Relaxed structures from a DFT study of Mg on Si's site at the Si core of the basal 30° Shockley partial in SiC (P63mc)

They can include metastable forms and reference structures, such as a clean host or a free molecule. Learned potentials proposed many of the starting structures, and made any amorphous part.

The defect in the perfect supercell (C448MgSi447, charge -2), relaxed in r2SCAN:
896
Lattice="18.6574 -20.1532 -1.5388 18.6574 20.1532 1.5388 0 0 12.3107" pbc="T T T"
Si 17.774 -17.633 0
C 17.767 -15.73 0
Si 15.993 -15.117 0
Si 21.324 -15.117 0
C 15.99 -13.224 0
C 21.324 -13.223 0
Si 14.215 -12.597 0
Si 19.546 -12.597 0
Si 24.876 -12.596 0
C 14.215 -10.7 0
C 19.546 -10.699 0
C 24.876 -10.7 0
Si 10.661 -10.078 0
Si 15.992 -10.078 0
Si 21.323 -10.078 0
Si 26.653 -10.078 0
C 10.663 -8.19 0
C 15.992 -8.188 0
C 21.322 -8.188 0
C 26.652 -8.189 0
Si 7.107 -7.558 -0.001
Si 12.438 -7.558 0
Si 17.769 -7.558 0
Si 23.1 -7.558 0
Si 28.431 -7.558 0
C 7.117 -5.667 -0.002
C 12.442 -5.664 0
C 17.77 -5.663 0
C 23.099 -5.663 0
C 28.427 -5.664 0
Si 5.334 -5.037 0.004
Si 10.662 -5.04 0
Si 15.993 -5.04 0
Si 21.323 -5.04 0
Si 26.654 -5.04 0
Si 31.988 -5.038 0
C 5.368 -3.151 -0.019
C 10.668 -3.152 -0.001
C 15.994 -3.151 0
C 21.322 -3.151 0
C 26.649 -3.151 0
C 31.976 -3.15 0
Si 3.567 -2.536 0.022
Si 8.887 -2.522 -0.001
Si 14.216 -2.52 0
Si 19.546 -2.52 0
Si 24.876 -2.52 0
Si 30.208 -2.521 0.001
C 3.558 -0.625 0.003
C 8.888 -0.625 0
C 14.217 -0.626 0
C 19.546 -0.626 0
C 24.874 -0.625 0
C 30.204 -0.625 0
C 35.538 -0.625 -0.003
Si 0.012 0.013 0.02
Si 5.322 -0.006 0.002
Si 10.66 -0.003 0
Si 15.992 -0.002 0
Si 21.322 -0.001 0
Si 26.654 -0.002 0
Si 31.988 -0.005 0.001
C 18.566 16.943 1.39
Si 20.431 -17.633 1.535
C 15.103 -15.738 1.539
C 20.435 -15.73 1.54
Si 18.656 -15.117 1.54
C 13.326 -13.227 1.539
C 18.657 -13.222 1.54
C 23.99 -13.223 1.54
Si 16.88 -12.596 1.539
Si 22.211 -12.596 1.539
C 11.55 -10.702 1.539
C 16.88 -10.699 1.539
C 22.211 -10.699 1.539
Si 13.326 -10.078 1.539
Si 18.657 -10.078 1.539
Si 23.988 -10.078 1.539
C 7.998 -8.192 1.539
C 13.327 -8.189 1.539
C 18.657 -8.188 1.539
C 23.987 -8.188 1.539
C 29.317 -8.19 1.539
Si 9.772 -7.558 1.539
Si 15.103 -7.558 1.539
Si 20.434 -7.558 1.539
Si 25.765 -7.558 1.539
C 9.779 -5.665 1.539
C 15.105 -5.663 1.539
C 20.434 -5.663 1.539
C 25.763 -5.663 1.539
C 31.093 -5.664 1.539
Si 7.997 -5.04 1.539
Si 13.328 -5.04 1.539
Si 18.658 -5.04 1.539
Si 23.988 -5.04 1.539
Si 29.32 -5.039 1.539
C 8.008 -3.152 1.539
C 13.33 -3.151 1.539
C 18.658 -3.151 1.539
C 23.986 -3.151 1.539
C 29.313 -3.151 1.539
Si 6.221 -2.526 1.539
Si 11.551 -2.521 1.539
Si 16.881 -2.52 1.539
Si 22.211 -2.52 1.539
Si 27.542 -2.52 1.539
Si 32.883 -2.523 1.539
C 6.223 -0.626 1.539
C 11.552 -0.626 1.539
C 16.881 -0.626 1.539
C 22.21 -0.626 1.539
C 27.539 -0.625 1.539
C 32.87 -0.625 1.539
C 0.889 -0.432 1.539
Si 2.643 0.013 1.539
Si 7.992 -0.004 1.539
Si 13.326 -0.002 1.539
Si 18.657 -0.001 1.539
Si 23.988 -0.001 1.539
Si 29.32 -0.003 1.539
Si 34.662 -0.014 1.539
C 2.687 1.92 1.539
C 7.999 1.888 1.539
C 13.328 1.886 1.539
C 18.658 1.886 1.539
C 23.987 1.887 1.539
C 29.317 1.887 1.539
C 34.65 1.888 1.539
Si 4.445 2.528 1.539
Si 9.771 2.517 1.539
Si 15.103 2.518 1.539
Si 20.434 2.519 1.539
Si 25.765 2.518 1.539
Si 31.099 2.516 1.539
C 4.451 4.427 1.539
C 9.774 4.413 1.539
C 15.104 4.412 1.539
C 20.434 4.412 1.539
C 25.764 4.412 1.539
C 31.095 4.413 1.539
Si 7.995 5.036 1.539
Si 13.326 5.036 1.539
Si 18.657 5.038 1.539
Si 23.988 5.037 1.539
Si 29.32 5.036 1.539
C 7.996 6.926 1.539
C 13.326 6.923 1.539
C 18.657 6.923 1.539
C 23.988 6.924 1.539
C 29.318 6.925 1.539
Si 11.55 7.557 1.539
Si 16.881 7.558 1.539
Si 22.211 7.559 1.539
Si 27.542 7.556 1.539
C 16.88 9.448 1.539
C 22.212 9.449 1.539
C 27.542 9.45 1.539
C 11.549 9.45 1.539
Si 13.327 10.076 1.539
Si 18.658 10.081 1.54
Si 23.988 10.075 1.537
C 13.325 11.962 1.539
C 18.656 11.96 1.538
C 23.992 11.955 1.535
Si 15.106 12.598 1.539
Si 20.433 12.609 1.541
C 15.101 14.488 1.538
C 20.434 14.491 1.54
Si 18.645 15.136 1.522
Si 16.893 17.617 1.518
C 18.646 -18.233 1.557
Si 17.767 -17.625 3.081
C 17.764 -15.726 3.084
Si 15.991 -15.115 3.079
Si 21.321 -15.117 3.077
C 15.99 -13.223 3.078
C 21.323 -13.224 3.079
Si 14.215 -12.596 3.078
Si 19.546 -12.596 3.078
Si 24.876 -12.596 3.078
C 14.214 -10.7 3.078
C 19.546 -10.699 3.078
C 24.877 -10.7 3.078
Si 10.661 -10.078 3.078
Si 15.992 -10.078 3.078
Si 21.323 -10.078 3.078
Si 26.653 -10.078 3.078
C 10.663 -8.19 3.078
C 15.992 -8.188 3.078
C 21.322 -8.188 3.078
C 26.652 -8.189 3.078
Si 7.107 -7.558 3.078
Si 12.438 -7.558 3.078
Si 17.769 -7.558 3.078
Si 23.1 -7.558 3.078
Si 28.431 -7.558 3.078
C 7.117 -5.667 3.08
C 12.442 -5.664 3.078
C 17.77 -5.663 3.078
C 23.099 -5.663 3.078
C 28.427 -5.664 3.078
Si 5.334 -5.037 3.074
Si 10.662 -5.04 3.078
Si 15.993 -5.04 3.078
Si 21.323 -5.04 3.078
Si 26.654 -5.04 3.078
Si 31.988 -5.038 3.078
C 5.368 -3.151 3.097
C 10.668 -3.152 3.079
C 15.994 -3.151 3.078
C 21.322 -3.151 3.078
C 26.649 -3.151 3.078
C 31.976 -3.151 3.078
Si 3.567 -2.536 3.056
Si 8.887 -2.522 3.079
Si 14.216 -2.52 3.078
Si 19.546 -2.52 3.078
Si 24.876 -2.52 3.077
Si 30.208 -2.521 3.077
C 3.558 -0.625 3.075
C 8.888 -0.625 3.078
C 14.217 -0.626 3.078
C 19.546 -0.626 3.078
C 24.874 -0.625 3.078
C 30.204 -0.625 3.078
C 35.538 -0.625 3.081
Si 0.012 0.013 3.058
Si 5.322 -0.006 3.076
Si 10.66 -0.003 3.078
Si 15.992 -0.002 3.078
Si 21.322 -0.001 3.078
Si 26.654 -0.002 3.078
Si 31.988 -0.005 3.077
C 5.335 1.891 3.078
C 10.663 1.887 3.078
C 15.993 1.886 3.078
C 21.322 1.886 3.078
C 26.652 1.887 3.078
C 31.983 1.888 3.078
Si 7.105 2.516 3.078
Si 12.437 2.517 3.078
Si 17.769 2.518 3.078
Si 23.1 2.519 3.078
Si 28.432 2.517 3.078
Si 33.766 2.514 3.077
C 7.11 4.415 3.078
C 12.439 4.412 3.078
C 17.769 4.411 3.078
C 23.099 4.412 3.078
C 28.429 4.413 3.078
Si 5.332 5.039 3.078
Si 10.661 5.036 3.078
Si 15.992 5.037 3.078
Si 21.323 5.038 3.078
Si 26.654 5.037 3.078
Si 31.986 5.035 3.078
C 10.661 6.925 3.078
C 15.992 6.923 3.078
C 21.323 6.923 3.078
C 26.653 6.924 3.078
Si 8.884 7.556 3.078
Si 14.215 7.557 3.078
Si 19.546 7.559 3.078
Si 24.876 7.557 3.078
Si 30.207 7.556 3.078
C 14.214 9.449 3.078
C 19.546 9.448 3.078
C 24.877 9.448 3.078
C 8.884 9.451 3.078
Si 10.662 10.076 3.078
Si 15.993 10.079 3.078
Si 21.322 10.081 3.078
Si 26.652 10.076 3.078
C 15.991 11.961 3.078
C 21.325 11.961 3.078
Si 12.44 12.597 3.078
Si 17.771 12.608 3.078
Si 23.107 12.591 3.078
C 17.768 14.489 3.078
C 23.123 14.46 3.078
Si 16.002 15.122 3.078
Si 21.344 15.136 3.078
C 21.505 16.943 3.078
C 15.989 17.003 3.078
Mg 19.548 17.64 3.078
C 18.654 -18.262 4.618
Si 20.432 -17.64 4.614
C 15.101 -15.738 4.618
C 20.433 -15.737 4.616
Si 18.656 -15.115 4.618
C 13.326 -13.227 4.617
C 18.658 -13.222 4.618
C 23.988 -13.226 4.617
Si 16.881 -12.596 4.617
Si 22.211 -12.597 4.617
C 11.55 -10.702 4.617
C 16.88 -10.699 4.617
C 22.211 -10.7 4.617
Si 13.326 -10.078 4.617
Si 18.658 -10.078 4.617
Si 23.988 -10.078 4.617
C 7.999 -8.191 4.618
C 13.328 -8.189 4.617
C 18.657 -8.188 4.617
C 23.987 -8.188 4.617
C 29.317 -8.19 4.617
Si 9.773 -7.558 4.617
Si 15.104 -7.558 4.617
Si 20.434 -7.558 4.617
Si 25.765 -7.558 4.616
C 9.779 -5.664 4.618
C 15.106 -5.663 4.617
C 20.434 -5.663 4.617
C 25.763 -5.663 4.616
C 31.091 -5.664 4.616
Si 7.998 -5.038 4.617
Si 13.328 -5.04 4.617
Si 18.658 -5.04 4.617
Si 23.988 -5.04 4.616
Si 29.319 -5.039 4.616
C 8.013 -3.151 4.624
C 13.331 -3.151 4.617
C 18.658 -3.151 4.616
C 23.985 -3.151 4.616
C 29.312 -3.151 4.616
Si 6.231 -2.522 4.62
Si 11.552 -2.521 4.617
Si 16.881 -2.52 4.617
Si 22.211 -2.52 4.616
Si 27.541 -2.52 4.616
Si 32.863 -2.523 4.624
C 0.885 -0.624 4.615
C 6.225 -0.624 4.618
C 11.553 -0.625 4.617
C 16.881 -0.626 4.617
C 22.21 -0.626 4.616
C 27.539 -0.625 4.617
C 32.867 -0.624 4.618
Si 2.659 -0.015 4.607
Si 7.994 -0.003 4.617
Si 13.326 -0.002 4.617
Si 18.657 -0.001 4.617
Si 23.988 -0.001 4.616
Si 29.32 -0.003 4.616
Si 34.656 -0.007 4.611
C 2.665 1.888 4.615
C 7.999 1.888 4.617
C 13.328 1.886 4.617
C 18.658 1.886 4.617
C 23.987 1.887 4.616
C 29.317 1.887 4.617
C 34.646 1.891 4.62
Si 4.438 2.514 4.614
Si 9.772 2.517 4.617
Si 15.103 2.518 4.617
Si 20.434 2.519 4.617
Si 25.765 2.518 4.616
Si 31.098 2.516 4.616
C 4.443 4.415 4.616
C 9.774 4.413 4.617
C 15.104 4.412 4.617
C 20.434 4.412 4.617
C 25.764 4.412 4.617
C 31.094 4.413 4.617
Si 7.995 5.035 4.617
Si 13.327 5.037 4.617
Si 18.657 5.038 4.616
Si 23.988 5.037 4.617
Si 29.32 5.036 4.617
C 7.997 6.926 4.617
C 13.326 6.923 4.616
C 18.657 6.923 4.616
C 23.988 6.924 4.617
C 29.318 6.925 4.617
Si 11.55 7.557 4.617
Si 16.881 7.558 4.616
Si 22.21 7.559 4.616
Si 27.542 7.557 4.617
C 16.88 9.448 4.617
C 22.212 9.449 4.617
C 11.549 9.45 4.617
C 27.542 9.45 4.617
Si 13.327 10.076 4.617
Si 18.658 10.081 4.616
Si 23.988 10.075 4.618
C 13.325 11.962 4.617
C 18.656 11.96 4.618
C 23.992 11.955 4.62
Si 15.106 12.598 4.617
Si 20.433 12.609 4.615
C 15.101 14.488 4.617
C 20.434 14.491 4.615
Si 18.645 15.136 4.634
Si 16.893 17.617 4.637
C 18.566 16.943 4.766
Si 3.547 -2.522 6.147
Si 0.003 -0.007 6.148
Si 21.316 15.123 6.147
Si 19.518 17.617 6.149
Si 17.771 -17.638 6.155
C 17.767 -15.736 6.155
Si 15.992 -15.118 6.155
Si 21.32 -15.119 6.155
C 15.991 -13.225 6.155
C 21.323 -13.225 6.155
Si 14.215 -12.597 6.155
Si 19.546 -12.595 6.155
Si 24.876 -12.598 6.155
C 14.215 -10.701 6.155
C 19.546 -10.698 6.155
C 24.876 -10.701 6.155
Si 10.661 -10.078 6.156
Si 15.992 -10.078 6.155
Si 21.323 -10.078 6.155
Si 26.653 -10.078 6.155
C 10.663 -8.19 6.156
C 15.993 -8.188 6.155
C 21.323 -8.188 6.155
C 26.652 -8.189 6.155
Si 7.106 -7.556 6.155
Si 12.438 -7.558 6.156
Si 17.769 -7.558 6.155
Si 23.1 -7.558 6.155
Si 28.43 -7.558 6.155
C 7.11 -5.663 6.156
C 12.442 -5.664 6.156
C 17.77 -5.663 6.155
C 23.099 -5.663 6.155
C 28.426 -5.664 6.155
Si 5.327 -5.036 6.153
Si 10.663 -5.039 6.156
Si 15.993 -5.04 6.155
Si 21.323 -5.04 6.155
Si 26.653 -5.04 6.155
Si 31.981 -5.039 6.157
C 10.67 -3.151 6.158
C 15.995 -3.151 6.155
C 21.322 -3.151 6.155
C 26.648 -3.151 6.155
C 31.965 -3.151 6.161
C 5.336 -3.15 6.156
Si 8.89 -2.52 6.158
Si 14.217 -2.52 6.155
Si 19.546 -2.52 6.155
Si 24.875 -2.52 6.155
Si 30.2 -2.521 6.158
C 3.555 -0.624 6.155
C 8.889 -0.625 6.156
C 14.217 -0.626 6.155
C 19.546 -0.626 6.155
C 24.874 -0.625 6.155
C 30.202 -0.625 6.156
C 35.535 -0.626 6.156
Si 5.327 -0.005 6.154
Si 10.661 -0.002 6.156
Si 15.992 -0.002 6.155
Si 21.322 -0.001 6.155
Si 26.653 -0.002 6.155
Si 31.985 -0.004 6.155
C 5.331 1.888 6.155
C 10.664 1.887 6.156
C 15.993 1.886 6.155
C 21.322 1.886 6.155
C 26.652 1.887 6.155
C 31.98 1.888 6.157
Si 7.104 2.516 6.155
Si 12.438 2.518 6.156
Si 17.769 2.519 6.155
Si 23.1 2.519 6.155
Si 28.431 2.517 6.155
Si 33.762 2.515 6.155
C 7.108 4.414 6.155
C 12.439 4.412 6.156
C 17.769 4.411 6.155
C 23.099 4.412 6.155
C 28.429 4.413 6.155
Si 5.328 5.034 6.155
Si 10.661 5.036 6.156
Si 15.992 5.037 6.155
Si 21.323 5.038 6.155
Si 26.654 5.037 6.155
Si 31.984 5.035 6.156
C 10.662 6.925 6.155
C 15.992 6.923 6.155
C 21.323 6.923 6.155
C 26.653 6.924 6.156
Si 8.884 7.556 6.155
Si 14.215 7.556 6.155
Si 19.546 7.558 6.155
Si 24.876 7.557 6.156
Si 30.207 7.556 6.156
C 14.213 9.447 6.155
C 19.546 9.448 6.155
C 24.878 9.448 6.157
C 8.884 9.451 6.155
Si 10.662 10.075 6.155
Si 15.991 10.074 6.155
Si 21.322 10.08 6.155
Si 26.652 10.076 6.156
C 15.986 11.954 6.156
C 21.323 11.962 6.155
Si 12.439 12.596 6.155
Si 17.765 12.59 6.161
Si 23.097 12.599 6.154
C 17.756 14.459 6.171
C 23.102 14.489 6.154
Si 15.993 15.116 6.16
C 15.955 17.002 6.172
C 21.324 17.005 6.153
C 18.654 -18.262 7.693
Si 20.432 -17.64 7.697
C 15.101 -15.738 7.693
C 20.433 -15.737 7.694
Si 18.656 -15.115 7.693
C 13.326 -13.227 7.694
C 18.658 -13.222 7.693
C 23.988 -13.226 7.694
Si 16.881 -12.596 7.694
Si 22.211 -12.597 7.694
C 11.55 -10.702 7.694
C 16.88 -10.699 7.694
C 22.211 -10.7 7.694
Si 13.326 -10.078 7.694
Si 18.658 -10.078 7.694
Si 23.988 -10.078 7.694
C 7.997 -8.19 7.694
C 13.328 -8.189 7.694
C 18.658 -8.188 7.694
C 23.987 -8.188 7.694
C 29.316 -8.191 7.694
Si 9.772 -7.557 7.694
Si 15.104 -7.558 7.694
Si 20.434 -7.558 7.694
Si 25.765 -7.558 7.694
C 9.776 -5.664 7.694
C 15.106 -5.663 7.694
C 20.434 -5.663 7.694
C 25.763 -5.663 7.694
C 31.087 -5.666 7.694
Si 7.995 -5.038 7.694
Si 13.329 -5.04 7.694
Si 18.658 -5.04 7.694
Si 23.988 -5.04 7.694
Si 29.316 -5.04 7.694
C 8.002 -3.15 7.694
C 13.333 -3.151 7.694
C 18.658 -3.151 7.694
C 23.986 -3.151 7.694
C 29.305 -3.151 7.694
Si 6.216 -2.521 7.694
Si 11.555 -2.52 7.694
Si 16.881 -2.52 7.694
Si 22.211 -2.52 7.694
Si 27.537 -2.52 7.694
Si 32.868 -2.523 7.694
C 0.887 -0.622 7.694
C 6.222 -0.624 7.694
C 11.554 -0.625 7.694
C 16.881 -0.626 7.694
C 22.21 -0.626 7.694
C 27.537 -0.625 7.694
C 32.869 -0.625 7.694
Si 2.663 -0.007 7.694
Si 7.994 -0.003 7.694
Si 13.327 -0.002 7.694
Si 18.657 -0.001 7.694
Si 23.988 -0.001 7.694
Si 29.318 -0.002 7.694
Si 34.653 -0.007 7.694
C 2.664 1.889 7.694
C 7.997 1.888 7.694
C 13.329 1.887 7.694
C 18.658 1.886 7.694
C 23.987 1.886 7.694
C 29.316 1.888 7.694
C 34.647 1.889 7.694
Si 4.439 2.514 7.694
Si 9.771 2.517 7.694
Si 15.104 2.518 7.694
Si 20.434 2.519 7.694
Si 25.765 2.518 7.694
Si 31.096 2.517 7.694
C 4.442 4.414 7.694
C 9.774 4.413 7.694
C 15.104 4.412 7.694
C 20.434 4.411 7.694
C 25.764 4.412 7.694
C 31.093 4.414 7.694
Si 7.994 5.035 7.694
Si 13.327 5.036 7.694
Si 18.657 5.037 7.694
Si 23.988 5.037 7.694
Si 29.319 5.036 7.694
C 7.996 6.926 7.694
C 13.326 6.923 7.694
C 18.657 6.922 7.694
C 23.988 6.924 7.694
C 29.318 6.925 7.694
Si 11.55 7.556 7.694
Si 16.881 7.557 7.694
Si 22.211 7.559 7.694
Si 27.541 7.557 7.694
C 11.548 9.45 7.694
C 16.88 9.447 7.694
C 22.212 9.45 7.694
C 27.542 9.45 7.695
Si 13.327 10.075 7.694
Si 18.659 10.075 7.695
Si 23.987 10.078 7.694
C 13.323 11.961 7.695
C 18.658 11.953 7.697
C 23.989 11.963 7.694
Si 15.103 12.595 7.694
Si 20.433 12.6 7.693
C 15.094 14.485 7.697
C 20.433 14.489 7.694
Si 18.65 15.117 7.693
C 18.657 17.003 7.718
Si 16.879 17.626 7.694
Si 17.767 -17.625 9.23
C 17.764 -15.726 9.227
Si 15.991 -15.115 9.232
Si 21.321 -15.117 9.234
C 15.99 -13.223 9.233
C 21.323 -13.224 9.232
Si 14.215 -12.596 9.233
Si 19.546 -12.596 9.233
Si 24.876 -12.596 9.232
C 14.215 -10.7 9.233
C 19.546 -10.699 9.233
C 24.876 -10.7 9.232
Si 10.661 -10.078 9.233
Si 15.992 -10.078 9.233
Si 21.323 -10.078 9.233
Si 26.653 -10.078 9.233
C 10.663 -8.19 9.233
C 15.993 -8.188 9.233
C 21.323 -8.188 9.233
C 26.652 -8.189 9.233
Si 7.106 -7.556 9.233
Si 12.438 -7.558 9.233
Si 17.769 -7.558 9.233
Si 23.1 -7.558 9.233
Si 28.43 -7.558 9.233
C 7.11 -5.663 9.233
C 12.442 -5.664 9.233
C 17.77 -5.663 9.233
C 23.099 -5.663 9.233
C 28.426 -5.664 9.234
Si 5.327 -5.036 9.235
Si 10.663 -5.039 9.232
Si 15.993 -5.04 9.233
Si 21.323 -5.04 9.233
Si 26.653 -5.04 9.233
Si 31.981 -5.039 9.232
C 10.67 -3.151 9.231
C 15.995 -3.151 9.233
C 21.322 -3.151 9.233
C 26.648 -3.151 9.234
C 31.965 -3.151 9.228
C 5.336 -3.15 9.232
Si 3.547 -2.522 9.241
Si 8.89 -2.52 9.231
Si 14.217 -2.52 9.233
Si 19.546 -2.52 9.233
Si 24.875 -2.52 9.233
Si 30.2 -2.521 9.231
C 3.555 -0.624 9.233
C 8.889 -0.625 9.232
C 14.217 -0.626 9.233
C 19.546 -0.626 9.233
C 24.874 -0.625 9.233
C 30.202 -0.625 9.232
C 35.535 -0.626 9.232
Si 0.003 -0.007 9.24
Si 5.327 -0.005 9.235
Si 10.661 -0.002 9.233
Si 15.992 -0.002 9.233
Si 21.322 -0.001 9.233
Si 26.653 -0.002 9.233
Si 31.985 -0.004 9.233
C 5.331 1.888 9.233
C 10.664 1.887 9.233
C 15.993 1.886 9.233
C 21.322 1.886 9.233
C 26.652 1.887 9.233
C 31.98 1.888 9.232
Si 7.104 2.516 9.233
Si 12.438 2.518 9.233
Si 17.769 2.518 9.233
Si 23.1 2.518 9.233
Si 28.431 2.517 9.233
Si 33.762 2.515 9.233
C 7.108 4.414 9.233
C 12.439 4.412 9.233
C 17.769 4.411 9.233
C 23.099 4.411 9.233
C 28.429 4.413 9.233
Si 5.328 5.034 9.234
Si 10.661 5.036 9.233
Si 15.992 5.037 9.233
Si 21.323 5.037 9.233
Si 26.654 5.037 9.233
Si 31.984 5.035 9.233
C 10.661 6.925 9.233
C 15.992 6.923 9.233
C 21.323 6.923 9.233
C 26.653 6.925 9.233
Si 8.884 7.556 9.233
Si 14.215 7.557 9.233
Si 19.546 7.556 9.233
Si 24.876 7.558 9.233
Si 30.207 7.556 9.233
C 14.214 9.449 9.233
C 19.547 9.444 9.233
C 8.883 9.451 9.233
C 24.877 9.45 9.233
Si 10.661 10.075 9.233
Si 15.993 10.076 9.233
Si 21.322 10.079 9.233
Si 26.652 10.076 9.233
C 15.99 11.959 9.233
C 21.323 11.962 9.233
Si 12.437 12.595 9.233
Si 17.77 12.595 9.233
Si 23.097 12.599 9.233
C 17.764 14.483 9.233
C 23.1 14.49 9.233
Si 15.99 15.113 9.233
Si 21.317 15.119 9.233
C 15.981 17 9.233
C 21.326 17.004 9.233
Si 19.539 17.63 9.233
C 18.657 17.003 10.748
C 18.646 -18.233 10.754
Si 20.431 -17.633 10.776
C 15.103 -15.738 10.772
C 20.435 -15.73 10.771
Si 18.656 -15.117 10.77
C 13.326 -13.227 10.772
C 18.657 -13.222 10.771
C 23.989 -13.223 10.77
Si 16.88 -12.596 10.772
Si 22.211 -12.596 10.772
C 11.55 -10.702 10.772
C 16.88 -10.699 10.772
C 22.211 -10.699 10.772
Si 13.326 -10.078 10.772
Si 18.657 -10.078 10.772
Si 23.988 -10.078 10.772
C 7.999 -8.191 10.771
C 13.328 -8.189 10.772
C 18.657 -8.188 10.772
C 23.987 -8.188 10.772
C 29.317 -8.19 10.772
Si 9.773 -7.558 10.771
Si 15.104 -7.558 10.772
Si 20.434 -7.558 10.772
Si 25.765 -7.558 10.772
C 9.779 -5.665 10.771
C 15.106 -5.663 10.772
C 20.434 -5.663 10.772
C 25.763 -5.663 10.772
C 31.091 -5.664 10.772
Si 7.998 -5.038 10.771
Si 13.328 -5.04 10.772
Si 18.658 -5.04 10.772
Si 23.988 -5.04 10.772
Si 29.319 -5.039 10.772
C 8.013 -3.151 10.765
C 13.331 -3.151 10.772
C 18.658 -3.151 10.772
C 23.985 -3.151 10.772
C 29.312 -3.151 10.772
Si 6.231 -2.522 10.768
Si 11.552 -2.521 10.771
Si 16.881 -2.52 10.772
Si 22.211 -2.52 10.772
Si 27.541 -2.52 10.772
Si 32.863 -2.523 10.764
C 0.885 -0.624 10.773
C 6.225 -0.624 10.77
C 11.553 -0.625 10.772
C 16.881 -0.626 10.772
C 22.21 -0.626 10.772
C 27.539 -0.625 10.772
C 32.867 -0.624 10.77
Si 2.659 -0.014 10.781
Si 7.994 -0.003 10.772
Si 13.326 -0.002 10.772
Si 18.657 -0.001 10.772
Si 23.988 -0.001 10.772
Si 29.32 -0.003 10.772
Si 34.656 -0.007 10.777
C 2.665 1.888 10.773
C 7.999 1.888 10.771
C 13.328 1.886 10.772
C 18.658 1.886 10.772
C 23.987 1.886 10.772
C 29.317 1.887 10.772
C 34.646 1.891 10.769
Si 4.438 2.514 10.775
Si 9.772 2.517 10.772
Si 15.103 2.518 10.772
Si 20.434 2.519 10.772
Si 25.765 2.518 10.772
Si 31.098 2.516 10.773
C 4.443 4.415 10.773
C 9.774 4.413 10.772
C 15.104 4.411 10.772
C 20.434 4.411 10.772
C 25.764 4.412 10.772
C 31.094 4.413 10.772
Si 7.995 5.035 10.772
Si 13.326 5.036 10.772
Si 18.657 5.037 10.772
Si 23.988 5.037 10.772
Si 29.32 5.036 10.772
C 7.997 6.926 10.771
C 13.326 6.923 10.772
C 18.657 6.922 10.772
C 23.988 6.924 10.772
C 29.318 6.925 10.772
Si 11.549 7.556 10.772
Si 16.881 7.557 10.772
Si 22.211 7.559 10.772
Si 27.542 7.557 10.772
C 11.548 9.45 10.772
C 16.88 9.447 10.772
C 22.212 9.45 10.772
C 27.543 9.45 10.771
Si 13.326 10.075 10.772
Si 18.659 10.075 10.771
Si 23.987 10.078 10.772
C 13.323 11.961 10.771
C 18.658 11.953 10.769
C 23.989 11.963 10.772
Si 15.103 12.595 10.772
Si 20.433 12.6 10.773
C 15.094 14.485 10.769
C 20.433 14.489 10.772
Si 18.65 15.117 10.773
Si 16.879 17.626 10.773
C 5.335 1.891 12.311
C 10.663 1.887 12.311
C 15.993 1.886 12.311
C 21.322 1.886 12.311
C 26.652 1.887 12.311
C 31.983 1.888 12.311
Si 7.105 2.516 12.31
Si 12.437 2.518 12.311
Si 17.769 2.518 12.311
Si 23.1 2.519 12.311
Si 28.432 2.517 12.311
Si 33.766 2.514 12.312
C 7.11 4.415 12.31
C 12.439 4.412 12.311
C 17.769 4.411 12.311
C 23.099 4.412 12.311
C 28.43 4.413 12.311
Si 5.332 5.039 12.31
Si 10.661 5.036 12.311
Si 15.992 5.037 12.311
Si 21.323 5.038 12.311
Si 26.654 5.036 12.311
Si 31.986 5.035 12.311
C 10.661 6.925 12.311
C 15.992 6.923 12.311
C 21.323 6.923 12.311
C 26.653 6.924 12.311
Si 8.884 7.556 12.311
Si 14.214 7.556 12.311
Si 19.546 7.558 12.311
Si 24.876 7.557 12.31
Si 30.207 7.556 12.311
C 14.213 9.447 12.311
C 19.546 9.448 12.311
C 24.878 9.448 12.309
C 8.884 9.451 12.311
Si 10.662 10.075 12.311
Si 15.991 10.074 12.311
Si 21.322 10.08 12.312
Si 26.653 10.076 12.31
C 15.986 11.954 12.31
C 21.323 11.962 12.311
Si 12.439 12.596 12.311
Si 17.765 12.59 12.305
Si 23.097 12.599 12.312
C 17.756 14.459 12.295
C 23.102 14.489 12.312
Si 15.993 15.116 12.306
Si 21.316 15.123 12.319
C 15.955 17.002 12.294
C 21.323 17.005 12.313
Si 19.518 17.617 12.317
